{"formula": "GeSi2N4", "sg": "Pm, monoclinic", "case": "+1.5% uniaxial strain along [010]", "xc": "GGA-PBEsol", "energy relative to the unstrained cell [meV/atom]": 3.313, "uniaxial stress, positive in tension [GPa]": 6.473}
{"formula": "CoPt3Si4", "sg": "P2_1/m, monoclinic", "case": "+3% biaxial strain in the (010) plane", "xc": "PET-OMAD-S (machine-learned potential)", "energy relative to the unstrained cell [meV/atom]": 14.44, "mean in-plane stress, positive in tension [GPa]": 5.337}
{"formula": "Hf3S5Te", "case": "freestanding sheet, +3% biaxial strain in its plane", "xc": "GGA-PBE", "remark": "doubtful", "energy relative to the unstrained cell [meV/atom]": 17.21}
{"formula": "Sn3SeTe2", "sg": "I4/mmm", "case": "+1.8% shear strain between [001] and [100]", "xc": "PET-OMat-S (machine-learned potential)", "energy relative to the unstrained cell [meV/atom]": 0.261, "shear stress [GPa]": 0.168}